Computed values

cobalt (space group P6_3/mmc), step running along [1-210] that results from misorientation towards (10-10) on the (10-11) surface, unreconstructed, terrace ending in a close pair of planes, one layer high, from the vicinal (20-21) surface with terraces 8.0 Å wide, lowest-energy edge termination in PBEsol, whose least coordinated atom is Co with 8 neighbours by LDA on rescaled PBEsol geometries (remark: the same calculation in r2SCAN+rVV10 missed its lab check; depends on the convention for the terraces' area, here their perpendicular projection) => step energy per repeat unit along the edge 122 meV, formation energy per unit length of step edge 50.2 meV/Å
Pt (space group Fm-3m), open step along [11-2] on the (111) surface, unreconstructed, one layer high, from the vicinal (243) surface with terraces 8.3 Å wide by LDA on rescaled PBEsol geometries (remark: the same calculation in r2SCAN+rVV10 missed its lab check) => step energy per repeat unit along the edge 851 meV, formation energy per unit length of step edge 178.1 meV/Å